Simulation summary

[DFT-PBEsol] Li2YBiTe4 (No. 10): min. optical phonon freq. at Γ (imag. as negative) = 32.02 cm⁻¹, mean electronic dielectric constant ε_∞ = 12.27, long-wavelength index of refraction (isotropic average) = 3.503